Computed values

According to TASK on r2SCAN geometries, Sn-doped InAlP₂ (P-4m2, 6.25% of In sites substituted, 6.8×10²⁰ cm⁻³) (periodically doped ordered alloy, neutral impurities, r2SCAN cell parameters from before doping, excluding SOC) (remark: not checked against measurements; its carriers are neither clearly free nor bound) has a share of the conduction band edge on Sn of 6.3 % and a spin splitting of the conduction band edge (minority minus majority) of 0.031 eV.